{"compound": "amorphous Ga2O3", "system": "Ga atom (bonded to 5 O; 3.45 Å from the defect) at an O vacancy holding two H (charge +2; as one H on metal and a hydroxyl; the missing O was bonded to 3 Ga; nearest metals Ga at 1.8 Å, Ga at 1.9 Å, Ga at 2.4 Å, Ga at 3.1 Å and Ga at 3.5 Å)", "method": "DFT-r2SCAN", "remark": "not checked against measurements; a learned potential made the glass; without the cell's charged background, about 0.2 eV higher per unit of positive charge; with the core hole its sign may differ", "Ga 1s XPS binding energy shift (initial-state approximation) referenced to the mean of all Ga sites in the defect-free film [eV]": 0.04, "Ga 1s binding energy shift in the initial-state approximation, relative to the same atom without the defect [eV]": 0.16}
{"compound": "amorphous 3:1:2 indium-gallium-zinc oxide", "system": "Ga atom (bonded to 4 O; 3.33 Å from the defect) at an O vacancy (charge +2; the missing O was bonded to 4 In; nearest metals In at 2.0 Å, In at 2.3 Å, In at 2.4 Å, In at 2.4 Å and Ga at 3.3 Å)", "method": "DFT-r2SCAN", "remark": "not checked against measurements; a learned potential made the glass; includes a lasting rearrangement of the glass; without the cell's charged background, about 0.2 eV higher per unit of positive charge; with the core hole its sign may differ", "Ga 1s XPS binding energy shift (initial-state approximation) referenced to the mean of all Ga sites in the defect-free film [eV]": 0.06, "Ga 1s binding energy shift in the initial-state approximation, relative to the same atom without the defect [eV]": 0.13}
{"compound": "amorphous 1:3:6 indium-gallium-zinc oxide", "system": "Ga atom (bonded to 4 O; 3.53 Å from the defect) at an O vacancy (charge 0; the missing O was bonded to 1 In, 1 Ga and 2 Zn; nearest metals Ga at 1.7 Å, Zn at 1.7 Å, Zn at 1.9 Å, In at 2.8 Å and Ga at 3.5 Å)", "method": "DFT-r2SCAN", "remark": "not checked against measurements; a learned potential made the glass; with the core hole its sign may differ", "Ga 1s XPS binding energy shift (initial-state approximation) referenced to the mean of all Ga sites in the defect-free film [eV]": 0.22, "Ga 1s binding energy shift in the initial-state approximation, relative to the same atom without the defect [eV]": -0.06}
{"compound": "gallium zinc oxide (amorphous, 1 Ga per 2 Zn)", "system": "Ga atom (bonded to 4 O; 3.65 Å from the defect) at an O vacancy (charge +2; the missing O was bonded to 1 Ga and 2 Zn; nearest metals Zn at 2.1 Å, Ga at 2.5 Å, Zn at 2.5 Å, Ga at 2.6 Å and Ga at 3.7 Å)", "method": "DFT-r2SCAN", "remark": "not checked against measurements; a learned potential made the glass; without the cell's charged background, about 0.2 eV higher per unit of positive charge; with the core hole its sign may differ", "Ga 1s XPS binding energy shift (initial-state approximation) referenced to the mean of all Ga sites in the defect-free film [eV]": -0.10, "Ga 1s binding energy shift in the initial-state approximation, relative to the same atom without the defect [eV]": 0.01}
{"compound": "amorphous In-Ga oxide (In:Ga = 3:1)", "system": "Ga atom (bonded to 5 O; 2.27 Å from the defect) at interstitial H (charge -1; as H on metal; nearest metals In at 1.7 Å, Ga at 2.3 Å, In at 3.0 Å, Ga at 3.2 Å and Ga at 3.2 Å)", "method": "DFT-r2SCAN", "remark": "not checked against measurements; a learned potential made the glass; the structure isn't a minimum in HSE06; usually not the lowest form at this charge; includes a lasting rearrangement of the glass; without the cell's charged background, about 0.2 eV higher per unit of positive charge; with the core hole its sign may differ", "Ga 1s XPS binding energy shift (initial-state approximation) referenced to the mean of all Ga sites in the defect-free film [eV]": 0.38, "Ga 1s binding energy shift in the initial-state approximation, relative to the same atom without the defect [eV]": 0.46}
{"compound": "gallium zinc oxide (amorphous, 5 Ga per 1 Zn)", "system": "Ga atom (bonded to 4 O; 3.79 Å from the defect) at interstitial H (charge -1; as H on metal; nearest metals Ga at 1.7 Å, Ga at 2.0 Å, Ga at 2.5 Å, Zn at 2.9 Å and Ga at 3.1 Å)", "method": "DFT-r2SCAN", "remark": "not checked against measurements; a learned potential made the glass; usually not the lowest form at this charge; without the cell's charged background, about 0.2 eV higher per unit of positive charge; with the core hole its sign may differ", "Ga 1s XPS binding energy shift (initial-state approximation) referenced to the mean of all Ga sites in the defect-free film [eV]": 0.16, "Ga 1s binding energy shift in the initial-state approximation, relative to the same atom without the defect [eV]": -0.02}
{"compound": "a-InGaZnO4 (low density, 4.75 g/cc)", "system": "Ga atom (bonded to 5 O; to 4 O without the defect; 3.71 Å from the defect) at an O vacancy holding one H (charge +1; as H on metal; the missing O was bonded to 2 Ga and 1 Zn; nearest metals Zn at 2.0 Å, Ga at 2.5 Å, Ga at 3.3 Å, In at 3.6 Å and In at 3.7 Å)", "method": "DFT-r2SCAN", "remark": "not checked against measurements; a learned potential made the glass; includes a lasting rearrangement of the glass; without the cell's charged background, about 0.2 eV higher per unit of positive charge; with the core hole its sign may differ", "Ga 1s XPS binding energy shift (initial-state approximation) referenced to the mean of all Ga sites in the defect-free film [eV]": 0.15, "Ga 1s binding energy shift in the initial-state approximation, relative to the same atom without the defect [eV]": 0.05}
{"compound": "amorphous 4:2:3 indium-gallium-zinc oxide", "system": "Ga atom (bonded to 4 O; 2.39 Å from the defect) at interstitial H (charge -1; as a hydroxyl; nearest metals Ga at 2.4 Å, Zn at 2.6 Å, Zn at 2.8 Å, In at 2.9 Å and Ga at 3.0 Å)", "method": "DFT-r2SCAN", "remark": "not checked against measurements; a learned potential made the glass; metals trap two of the electrons, and in HSE06 such forms are almost never as stable as charge +1; without the cell's charged background, about 0.2 eV higher per unit of positive charge; with the core hole its sign may differ", "Ga 1s XPS binding energy shift (initial-state approximation) referenced to the mean of all Ga sites in the defect-free film [eV]": 0.23, "Ga 1s binding energy shift in the initial-state approximation, relative to the same atom without the defect [eV]": 0.10}
{"compound": "amorphous 2:3:1 indium-gallium-zinc oxide", "system": "Ga atom (bonded to 5 O; 2.56 Å from the defect) at interstitial H (charge -1; as a hydroxyl; nearest metals Zn at 2.5 Å, Ga at 2.5 Å, Ga at 2.6 Å, Ga at 2.8 Å and Ga at 3.2 Å)", "method": "DFT-r2SCAN", "remark": "not checked against measurements; a learned potential made the glass; metals trap two of the electrons, and in HSE06 such forms are almost never as stable as charge +1; without the cell's charged background, about 0.2 eV higher per unit of positive charge; with the core hole its sign may differ", "Ga 1s XPS binding energy shift (initial-state approximation) referenced to the mean of all Ga sites in the defect-free film [eV]": 0.02, "Ga 1s binding energy shift in the initial-state approximation, relative to the same atom without the defect [eV]": 0.21}
{"compound": "amorphous 1:3:2 indium-gallium-zinc oxide", "system": "Ga atom (bonded to 4 O; 3.73 Å from the defect) at interstitial H (charge -1; as H on metal; nearest metals Zn at 1.7 Å, Zn at 2.1 Å, Ga at 2.5 Å, In at 3.2 Å and Zn at 3.4 Å)", "method": "DFT-r2SCAN", "remark": "not checked against measurements; a learned potential made the glass; usually not the lowest form at this charge; without the cell's charged background, about 0.2 eV higher per unit of positive charge; with the core hole its sign may differ", "Ga 1s XPS binding energy shift (initial-state approximation) referenced to the mean of all Ga sites in the defect-free film [eV]": -0.14, "Ga 1s binding energy shift in the initial-state approximation, relative to the same atom without the defect [eV]": -0.28}
{"compound": "amorphous 3:1:1 indium-gallium-zinc oxide", "system": "Ga atom (with a share of the trapped electrons; neighbours O at 1.87, 1.91 and 1.92 Å; nearest metal In at 2.66 Å; 1.61 Å from the defect) at an O vacancy (charge 0; the missing O was bonded to 3 In and 1 Ga; nearest metals Ga at 1.6 Å, In at 1.8 Å, In at 2.4 Å, In at 2.7 Å and In at 3.4 Å)", "method": "DFT-r2SCAN", "remark": "not checked against measurements; a learned potential made the glass; with the core hole its sign may differ", "Ga 1s XPS binding energy shift (initial-state approximation) referenced to the mean of all Ga sites in the defect-free film [eV]": 0.32, "Ga 1s binding energy shift in the initial-state approximation, relative to the same atom without the defect [eV]": 0.25}
{"compound": "indium gallium oxide (amorphous, 1 In per 5 Ga)", "system": "Ga atom (bonded to 4 O; 3.18 Å from the defect) at an O vacancy (charge 0; the missing O was bonded to 3 Ga; nearest metals Ga at 1.5 Å, Ga at 1.8 Å, Ga at 2.1 Å, Ga at 3.2 Å and Ga at 3.5 Å)", "method": "DFT-r2SCAN", "remark": "not checked against measurements; a learned potential made the glass; with the core hole its sign may differ", "Ga 1s XPS binding energy shift (initial-state approximation) referenced to the mean of all Ga sites in the defect-free film [eV]": 0.19, "Ga 1s binding energy shift in the initial-state approximation, relative to the same atom without the defect [eV]": -0.07}
{"compound": "amorphous In-Ga-Zn oxide (In:Ga:Zn = 1:1:4)", "system": "Ga atom (with a share of the trapped electrons; neighbours O at 1.81, 1.87 and 1.88 Å; nearest metal Ga at 2.71 Å; 1.64 Å from the defect) at an O vacancy (charge 0; the missing O was bonded to 2 Ga and 1 Zn; nearest metals Ga at 1.4 Å, Ga at 1.6 Å, Zn at 1.7 Å, Ga at 3.1 Å and Ga at 3.5 Å)", "method": "DFT-r2SCAN", "remark": "not checked against measurements; a learned potential made the glass; with the core hole its sign may differ", "Ga 1s XPS binding energy shift (initial-state approximation) referenced to the mean of all Ga sites in the defect-free film [eV]": 0.26, "Ga 1s binding energy shift in the initial-state approximation, relative to the same atom without the defect [eV]": 0.42}
{"compound": "amorphous In-Ga-Zn oxide (In:Ga:Zn = 4:1:1)", "system": "Ga atom (bonded to 4 O; to 5 O without the defect; 2.00 Å from the defect) at an O vacancy (charge 0; the missing O was bonded to 1 In and 2 Ga; nearest metals Ga at 1.4 Å, In at 1.9 Å, Ga at 2.0 Å, In at 3.5 Å and In at 3.6 Å)", "method": "DFT-r2SCAN", "remark": "not checked against measurements; a learned potential made the glass; with the core hole its sign may differ", "Ga 1s XPS binding energy shift (initial-state approximation) referenced to the mean of all Ga sites in the defect-free film [eV]": 0.59, "Ga 1s binding energy shift in the initial-state approximation, relative to the same atom without the defect [eV]": 0.47}
{"compound": "amorphous In-Ga-Zn oxide (In:Ga:Zn = 1:4:1)", "system": "Ga atom (bonded to 6 O; to 4 O without the defect; 2.44 Å from the defect) at interstitial H (charge -1; as a hydroxyl; nearest metals Ga at 2.4 Å, Ga at 2.4 Å, Ga at 2.5 Å, In at 2.7 Å and In at 2.9 Å)", "method": "DFT-r2SCAN", "remark": "not checked against measurements; a learned potential made the glass; metals trap two of the electrons, and in HSE06 such forms are almost never as stable as charge +1; includes a lasting rearrangement of the glass; without the cell's charged background, about 0.2 eV higher per unit of positive charge; with the core hole its sign may differ", "Ga 1s XPS binding energy shift (initial-state approximation) referenced to the mean of all Ga sites in the defect-free film [eV]": -0.11, "Ga 1s binding energy shift in the initial-state approximation, relative to the same atom without the defect [eV]": -0.32}
{"compound": "indium gallium oxide (amorphous, 1 In per 2 Ga)", "system": "Ga atom (bonded to 4 O; 3.79 Å from the defect) at interstitial H (charge -1; as H on metal; nearest metals In at 1.8 Å, In at 2.0 Å, Ga at 2.8 Å, In at 3.0 Å and In at 3.6 Å)", "method": "DFT-r2SCAN", "remark": "not checked against measurements; a learned potential made the glass; usually not the lowest form at this charge; includes a lasting rearrangement of the glass; without the cell's charged background, about 0.2 eV higher per unit of positive charge; with the core hole its sign may differ", "Ga 1s XPS binding energy shift (initial-state approximation) referenced to the mean of all Ga sites in the defect-free film [eV]": -0.25, "Ga 1s binding energy shift in the initial-state approximation, relative to the same atom without the defect [eV]": -0.19}
{"compound": "amorphous 1:1:2 indium-gallium-zinc oxide", "system": "Ga atom (bonded to 5 O; 3.02 Å from the defect) at interstitial H (charge +1; as a hydroxyl; nearest metals Zn at 2.3 Å, Zn at 2.5 Å, Ga at 2.5 Å, In at 2.9 Å and Ga at 3.0 Å)", "method": "DFT-r2SCAN", "remark": "not checked against measurements; a learned potential made the glass; without the cell's charged background, about 0.2 eV higher per unit of positive charge; with the core hole its sign may differ", "Ga 1s XPS binding energy shift (initial-state approximation) referenced to the mean of all Ga sites in the defect-free film [eV]": 0.18, "Ga 1s binding energy shift in the initial-state approximation, relative to the same atom without the defect [eV]": 0.14}
{"compound": "gallium zinc oxide (amorphous, 1 Ga per 5 Zn)", "system": "Ga atom (bonded to 4 O; 3.80 Å from the defect) at an O vacancy (charge +2; the missing O was bonded to 4 Zn; nearest metals Zn at 2.4 Å, Zn at 2.5 Å, Zn at 2.5 Å, Zn at 2.7 Å and Zn at 3.6 Å)", "method": "DFT-r2SCAN", "remark": "not checked against measurements; a learned potential made the glass; without the cell's charged background, about 0.2 eV higher per unit of positive charge; with the core hole its sign may differ", "Ga 1s XPS binding energy shift (initial-state approximation) referenced to the mean of all Ga sites in the defect-free film [eV]": 0.19, "Ga 1s binding energy shift in the initial-state approximation, relative to the same atom without the defect [eV]": 0.06}
{"compound": "indium gallium oxide (amorphous, 1 In per 1 Ga)", "system": "Ga atom (neighbours O at 1.82, 1.85, 1.86 and 1.90 Å; nearest metal In at 3.00 Å), melt-quench model no. 4, without defects", "method": "DFT-r2SCAN", "remark": "not checked against measurements; a learned potential made the glass", "Ga 1s XPS binding energy shift (initial-state approximation) referenced to the mean of all Ga sites in the defect-free film [eV]": 0.30}
{"compound": "gallium zinc oxide (amorphous, 1 Ga per 1 Zn)", "system": "Ga atom (bonded to 5 O; 3.74 Å from the defect) at an O vacancy (charge 0; the missing O was bonded to 1 Ga and 3 Zn; nearest metals Zn at 1.5 Å, Ga at 1.7 Å, Zn at 1.8 Å, Zn at 2.5 Å and Ga at 3.3 Å)", "method": "DFT-r2SCAN", "remark": "not checked against measurements; a learned potential made the glass; with the core hole its sign may differ", "Ga 1s XPS binding energy shift (initial-state approximation) referenced to the mean of all Ga sites in the defect-free film [eV]": 0.14, "Ga 1s binding energy shift in the initial-state approximation, relative to the same atom without the defect [eV]": 0.04}
{"compound": "amorphous In-Ga-Zn oxide (In:Ga:Zn = 1:2:1)", "system": "Ga atom (bonded to 4 O; 3.19 Å from the defect) at interstitial H (charge -1; as H on metal; nearest metals In at 1.8 Å, Ga at 2.2 Å, Ga at 2.7 Å, Zn at 3.1 Å and In at 3.1 Å)", "method": "DFT-r2SCAN", "remark": "not checked against measurements; a learned potential made the glass; usually not the lowest form at this charge; without the cell's charged background, about 0.2 eV higher per unit of positive charge; with the core hole its sign may differ", "Ga 1s XPS binding energy shift (initial-state approximation) referenced to the mean of all Ga sites in the defect-free film [eV]": 0.16, "Ga 1s binding energy shift in the initial-state approximation, relative to the same atom without the defect [eV]": 0.06}
{"compound": "amorphous 2:1:2 indium-gallium-zinc oxide", "system": "Ga atom (bonded to 4 O; 2.45 Å from the defect) at interstitial H (charge -1; as a hydroxyl; nearest metals Zn at 2.3 Å, Ga at 2.5 Å, Ga at 2.5 Å, Zn at 2.6 Å and Zn at 2.8 Å)", "method": "DFT-r2SCAN", "remark": "not checked against measurements; a learned potential made the glass; metals trap two of the electrons, and in HSE06 such forms are almost never as stable as charge +1; without the cell's charged background, about 0.2 eV higher per unit of positive charge; with the core hole its sign may differ", "Ga 1s XPS binding energy shift (initial-state approximation) referenced to the mean of all Ga sites in the defect-free film [eV]": 0.01, "Ga 1s binding energy shift in the initial-state approximation, relative to the same atom without the defect [eV]": 0.19}
{"compound": "amorphous 5:1:6 indium-gallium-zinc oxide", "system": "Ga atom (bonded to 4 O; 3.90 Å from the defect) at interstitial H (charge +1; as a hydroxyl; nearest metals Zn at 2.5 Å, Zn at 2.6 Å, In at 2.7 Å, In at 3.0 Å and Zn at 3.3 Å)", "method": "DFT-r2SCAN", "remark": "not checked against measurements; a learned potential made the glass; without the cell's charged background, about 0.2 eV higher per unit of positive charge; with the core hole its sign may differ", "Ga 1s XPS binding energy shift (initial-state approximation) referenced to the mean of all Ga sites in the defect-free film [eV]": -0.24, "Ga 1s binding energy shift in the initial-state approximation, relative to the same atom without the defect [eV]": -0.07}